When interstitial N in cubic La2O3 in Ia-3 is calculated with DD-RSH-CAM, the d_min(N–O), q = +3 is 1.23 Å, the d_min(N–O), q = +2 is 1.32 Å, the d_min(N–O), q = 0 is 1.33 Å, the d_min(N–O), q = -1 is 1.45 Å and the d_min(N–La), q = -3 is 2.30 Å.